Calculated properties

ωB97M-V//r2SCAN+rVV10 predicts that the etch step (*Ge)(*GeH)(*Si)SiH + H2O(g) → (*Ge)(*Si)SiH(OH) + *GeH2 (H2O breaking the Si-Ge dimer bond) on Si0.5Ge0.5(100)-(2×1), with one H on each dimer atom (at a site where one Si atom starts bonded to H at 1.49, Si at 2.36, Ge at 2.40, Ge at 2.45 Å, 1.22 nm² cell) (remark: not checked against measurements; one random arrangement of the alloy) has an E_ads before reaction (negative = bound) of -0.19 eV, a reaction energy from the separated reactants to the product of -0.79 eV and a reaction energy from the separated reactants to the product, at the best site found of -0.81 eV.